{"compound": "RuGe", "space_group": "Pnma, No. 62", "method": "r2SCAN", "average Bader volume per Ru atom [Å3]": 16.0, "average Bader volume per Ge atom [Å3]": 13.4}
{"compound": "BeHCl", "space_group": "Cmc21, No. 36", "method": "r²SCAN+rVV10", "average Bader volume per Be atom [Å3]": 1.9, "average Bader volume per H atom [Å3]": 10.4, "average Bader volume per Cl atom [Å3]": 30.2}
{"compound": "Ca2AgZn4Al3", "space_group": "P-4m2, No. 115", "method": "r2SCAN", "average Bader volume per Ca atom [Å3]": 14.7, "average Bader volume per Ag atom [Å3]": 23.6, "average Bader volume per Zn atom [Å3]": 23.2, "average Bader volume per Al atom [Å3]": 16.5}
{"compound": "Cr3FeAl2", "space_group": "P4mm, No. 99", "method": "r2SCAN", "average Bader volume per Cr atom [Å3]": 13.9, "average Bader volume per Fe atom [Å3]": 15.2, "average Bader volume per Al atom [Å3]": 11.0}